Computed values

tetragonal TaO<sub>2</sub>F (space group P4/mmm) by revPBE (remark: doubtful) → directionally averaged hole effective mass (harmonic mean) 1.817 m_0
tetragonal RbYCr<sub>2</sub>O<sub>6</sub> (space group P4/mmm), -3.6% uniaxial strain along [100] by DFT (PBE) → DOS at the Fermi level 0.498 states/eV per atom, spin polarization ratio near the Fermi energy 100 %, maximum site-projected spin moment 1.610 μB, E(ε) − E(0) 9.690 meV/atom, uniaxial stress (tension positive) -6.962 GPa